Calculated properties

When Ga on Mg's site next to Ga on Mg's site in MgO (space group Fm-3m) (charge -1, spin 1/2, about C2h symmetry, nucleus: O with 5 Mg at 2.01 to 2.15 Å and 1 Ga at 2.23 Å, 2.23 Å from the atom with the most spin, mean of 4 alike) is calculated with HSE06 hybrid DFT (remark: this charge is never the stable one), the net p spin on the atom (in its PAW sphere) is 0.035 electrons.
When O-site S in alpha-quartz silica is calculated with r2SCAN meta-GGA, the unpaired electrons (charge +2) is 0.0.
We ran G0W0@ωB97X-D3(BJ)//ωB97X-D3(BJ) on gaseous RhCp(CO)(CNMe) (name: carbonyl(cyclopentadienyl)(methyl isocyanide)rhodium) (remark: not checked against measurements) and found that its binding energy of occupied level 19 (counted from the highest, with levels of like energy grouped) is 22.3 eV, its binding energy of occupied level 20 (counted from the highest, with levels of like energy grouped) is 25.0 eV, its binding energy of occupied level 21 (counted from the highest, with levels of like energy grouped) is 26.7 eV, its binding energy of occupied level 22 (counted from the highest, with levels of like energy grouped) is 29.8 eV and its binding energy of occupied level 23 (counted from the highest, with levels of like energy grouped) is 33.5 eV.
We ran r2SCAN meta-GGA on an O atom (bonded to 3 In and 2 Zn at 2.11 to 2.39 Å) in amorphous oxide of In and Zn in the atomic ratio 2:1 (defect-free, melt-quenched sample 4) (remark: such values missed their lab check; a learned potential made the glass) and found that its quadrupole coupling C_Q of ¹⁷O is 1.87 MHz and its field-gradient asymmetry η is 0.22.
We ran rev-vdW-DF2 on SiH3Cl adsorbed on Ru/Si-terminated CsCl-type RuSi(110) precovered with 2.1 tmm per nm² (0.97 nm² cell, tmm: trimethylenemethane) (remark: it may split as it lands) and found that its net Bader charge on the adsorbate is -0.02 e, its work function change on adsorption is 0.17 eV and its highest harmonic wavenumber of the adsorbate is 2154 cm-1.
When the reaction Y* + TMEDA(g) → Y(TMEDA)* (TMEDA = tetramethylethylenediamine) at a top Y atom (originally bonded to 3 O and 3 F) on fluorinated (111)-oriented slab of bixbyite Y2O3 with 3.1 × 10¹⁴ fluorine atoms per cm² (1.94 nm^2 surface supercell) is calculated with RPBE//r2SCAN+rVV10 (remark: not checked against measurements), the reaction energy of the ligand's uptake is 0.59 eV.
We ran DD-r2SCAN on interstitial H in zinc-blende ZnS (space group F-43m) (net spin moment: 1 μB for charge 0, 0 μB for charge -1) (remark: one charge is never the lowest (negative U); such values missed their lab check) and found that its emission width at 0 K (electron capture at charge 0) is 0.27 eV and its emission width at 0 K (hole capture at charge -1) is 0.26 eV.
When the gas-phase reaction Si(OCH3)3(OH) + H2O → Si(OCH3)2(OH)2 + CH3OH is calculated with PW6B95-D3(BJ)//ωB97X-D3(BJ) (remark: the same calculation in ωB97M-V missed its lab check on activation energies), the activation enthalpy at 298 K (from separated reactants, singlet path) is 79.4 kJ/mol.
We ran DFT-LDA on an antiparallel bilayer of CdI2-type ZnCl2 on GaS sliding from AbbA BaC to AbbA CbA stacking (stacking order: bottom → top, anions: uppercase, in-plane lattices: strained to match) (remark: not checked against measurements) and found that its peak interlayer shear stress (out of AbbA BaC stacking) is 246 MPa.
We ran r2SCAN + T-matrix on O-site P in cubic indium(III) oxide (q = +5, P displaced from the lattice site on relaxation, similar to a vacancy–interstitial complex) (remark: not checked against measurements; the defect's scattering is probably a little low; a charged defect's resonance can depend on the cell's size; rough, as an atom is too loosely held to be harmonic) and found that its lowest resonant phonon-scattering frequency (sharp or broad, from the scattering phase shifts) is 0.79 THz.
When Se_N-doped cubic BN (F-43m) at 1.56% N-site occupancy (1.3×10^21 cm^-3) (periodically doped with neutral impurities, r2SCAN cell parameters from before doping, excluding SOC) is calculated with TASK on r2SCAN geometries (remark: the same calculation in HSE06 missed its lab check), the Fermi level above the valence band edge is 5.670 eV, the optical effective mass of the electrons is 0.401 m_e and the unscreened plasma energy is 2.14 eV.
When the wet-etch step cleaving the Si-H bond of SiH(GeH3)2-H (SiGe cluster model) with HF2⁻ and NH4⁺ in water (associative mechanism, 3 additional explicit waters, preformed etchant complex at 1 mol/L) is calculated with ωB97M-V/SMD//B3LYP-D4 (remark: this method missed its lab check), the Gibbs energy of the reactant complex relative to the separated reactants (25 °C) is 26.9 kJ/mol, the Gibbs energy of the first transition state relative to the separated reactants (Si-F forms and 2 H transfers, 25 °C) is 75.7 kJ/mol, the Gibbs energy of the intermediate relative to the separated reactants (adduct, 25 °C) is 62.0 kJ/mol, the Gibbs energy of the second transition state relative to the separated reactants (Si-H breaks and H transfer, 25 °C) is 83.4 kJ/mol and the Gibbs energy of the product complex relative to the separated reactants (25 °C) is -44.5 kJ/mol.
When initially bare α-Al2O3(0001), after replacing 10.2 O per nm² by S (1.37 nm^2 surface supercell) is calculated with r2SCAN+rVV10 (remark: a rebuilt layer, which a real surface needn't reach), the shift of the vacuum level from the unmodified surface (against the potential deep in the slab) is 2.28 eV.
When gaseous As2 (name: diarsenic) is calculated with binary-encounter-Bethe (BEB) theory on Hartree-Fock orbitals with an ωB97M-V threshold (remark: this method missed its lab check), the peak total electron-impact ionization cross section is 8.66 Å².
We ran r2SCAN+rVV10 on rocksalt-structured GaN with 25% of its cation sites taken by Mg and 25% by Ge (no applied stress, one SQS realization with cell contents Ga24Mg12Ge12N48) (remark: this method missed its lab check) and found that its energy relative to the wurtzite phase is 556.0 meV per formula unit.
When H/Ag(111) with 10.4 H atoms nm⁻² adsorbed on the originally clean surface (0.86 nm^2 surface supercell) is calculated with r2SCAN+rVV10, the mean Bader charge before the modification (surface Ag bonded to 2 H of the added atoms) is -0.02 e, the mean Bader charge after the modification (surface Ag bonded to 2 H of the added atoms) is 0.16 e, the mean length of the intact back bonds to Ag before the modification (surface Ag bonded to 2 H of the added atoms) is 2.881 Å and the mean length of the intact back bonds to Ag after the modification (surface Ag bonded to 2 H of the added atoms) is 2.891 Å.
We ran r2SCAN meta-GGA on a (10-11) slab of lithium tantalate (space group R3c) (LiNbO3-structured 16.9 Å slab with O at both surfaces, cut along a corrugated surface whose sides interlock by 0.60 Å, relaxed in a 1×1 cell, for the Ta atom 1.82 Å below the outermost atom on one face) (remark: may depend on the slab's thickness; the slab may have begun to change phase, so it may depend on the thickness) and found that its outward displacement from the bulk site is 0.00 Å, its lateral displacement from the bulk site is 0.19 Å, its Bader charge is 2.82 e and its shortest Ta-O distance is 1.81 Å.
When Hf-site W in HZO (space group Pc) (polar orthorhombic phase, Hf and Zr in alternate (001) planes, charge +1, spin 1/2, about C1 symmetry, nucleus: Hf with 7 O at 2.02 to 2.26 Å, 3.79 Å from the atom with the most spin) is calculated with DD-PBE0 on HSE06 geometries, the net spin on the atom (in its Voronoi cell) is 0.003 electrons.
When the reaction W(C6H6)2* + O* → W(C6H6)* + cyclo[CH(O)CHCHCHCHCH]* on W(110) is calculated with r2SCAN+rVV10//rev-vdW-DF2 (remark: the same calculation in rev-vdW-DF2 missed its lab check; only an estimate, as no saddle converged), the activation barrier from the separately adsorbed reactants is 1.53 eV.
When one Mg atom on free-standing pristine monolayer InSe is calculated with r2SCAN+rVV10 (remark: this method missed its lab check; may not be converged; a lower state that displaces an atom of the sheet isn't counted), the binding energy (at its deepest site, against the free atom, positive if bound) is 0.49 eV and the energy relative to bulk Mg (at its deepest site) is 1.32 eV.
When the removal of one surface atom as H2O(g) on rearranged, initially bare monoclinic ZrO2(001) surface at an adsorbed HF coverage of 2.8 nm⁻² (1.07 nm^2 surface supercell) is calculated with rev-vdW-DF2//r2SCAN+rVV10 (remark: not checked against measurements; a rebuilt layer, which a real surface needn't reach; an upper bound), the removal energy (at the easiest site found, with any ligands taken from the surface) is 1.82 eV.
We ran ωB97M-V/C-PCM//B3LYP-D4 on Sn-O bond breaking by HF2⁻(aq) in SnO2 modeled as a Sn(OH)3-OSn(OH)3 cluster (4 additional explicit water molecules, 1 M etchant, pathway in which the metal first binds the incoming group) (remark: this method missed its lab check; includes the metal's uptake of water; the metal may hold too few waters; forms with a further bridge, which can be much lower, were left out) and found that its Gibbs energy of the reactant complex relative to the separated reactants (25 °C) is -114.1 kJ/mol, its Gibbs energy of the first transition state relative to the separated reactants (Sn-F forms and H transfer, 25 °C) is -92.6 kJ/mol, its Gibbs energy of the first intermediate relative to the separated reactants (with the bond whole and a new group other than water on the metal, 25 °C) is -156.4 kJ/mol, its Gibbs energy of the second transition state relative to the separated reactants (Sn-F forms and H transfer, 25 °C) is -121.2 kJ/mol, its Gibbs energy of the second intermediate relative to the separated reactants (with the bond whole and a new group other than water on the metal, 25 °C) is -176.0 kJ/mol and its Gibbs energy of the third transition state relative to the separated reactants (Sn-O breaks, 25 °C) is -126.2 kJ/mol.
We ran HSE06 on r2SCAN geometries on an O atom (bonded to 1 In and 2 Zn; 3.64 Å from the defect) at an O vacancy with one H 3.6 Å away (charge -1; as H on metal; the missing O was bonded to 2 In and 2 Zn; the metals nearest to the vacant site are In at 1.8 Å, In at 2.1 Å, Zn at 2.3 Å, Zn at 2.4 Å and In at 3.5 Å) in amorphous indium gallium zinc oxide with an atomic ratio of In:Ga:Zn = 1:1:4 (remark: such values missed their lab check; a learned potential made the glass; it may ionize in a larger cell; metals trap two of the electrons, and in HSE06 such forms are almost never as stable as charge +1) and found that its quadrupole coupling C_Q of ¹⁷O is 4.59 MHz.
When C_i near the interface of nitrided SiO2 with polar-face 4H-SiC (0.6 Å into the amorphous SiO2 from interface 2, the C face, (000-1), of 4H-SiC against nitrided SiO2, bonded to 1 C + 1 O at charge +2, bonded to 1 C + 1 O + 1 Si at charge -2) is calculated with HSE06 hybrid DFT (remark: one site in one model), the net spin moment (charge state 0) is 0.00 μB, the length of the C atom's shortest bond, to O (charge state 0) is 1.220 Å and the intrinsic atomic orbital (IAO) charge of the C atom (charge state 0) is 0.05 e.